Simulation summary

MACE-MPA-0 (machine-learned potential) gives a Sn substitutional on Bi (3-fold site) in Bi2OS2 (space group Cmc2_1, orthorhombic) (1 out of 12) (remark: doubtful: it relaxed to a cell whose proportions differ from the given one's by over 8%) a ΔE_sub of -0.13 eV. DFT (PBEsol) gives a Cu substitutional on Fe in Sr2FeNiO6 (space group Fm-3m, cubic) (1 out of 4) (remark: doubtful) a ΔE_sub of 3.59 eV. vdW-DF3-opt2 predicts that a Cl substitutional on Se (next to 1 Cd, 2 Pb and 3 Sn) in PbCdSn2Se4 (space group P2/m, monoclinic) (1 out of 16) (remark: doubtful: it includes the strain energy of another functional's geometry) has a ΔE_sub of -0.42 eV. DFT (LDA) gives a Bi substitutional on Te in Ag2SnSTe2 (space group Cm, monoclinic) (1 out of 12) (remark: doubtful: it includes the strain energy of another functional's geometry) a ΔE_sub of 0.95 eV. rVV10 predicts that Si substituting for S in beta-GaS (space group P63/mmc) (1 in 16) has a ΔE_sub of 3.30 eV. DFT (PBEsol) predicts that an In substitutional on Pb in PbB4O7 (lead tetraborate) (space group Pmn2_1, orthorhombic) (1 out of 4) has a ΔE_sub of 1.33 eV. rMS-RPBEl gives a P substitutional on N in Co4N (tetracobalt nitride) (space group Pm-3m, cubic) (1 out of 8) (remark: doubtful: it includes the strain energy of another functional's geometry) a ΔE_sub of 0.80 eV. DFT (r2SCAN) gives a Cu substitutional on Co in Heusler TiCo2Al (space group Fm-3m, cubic) (1 out of 16) a ΔE_sub of 0.67 eV.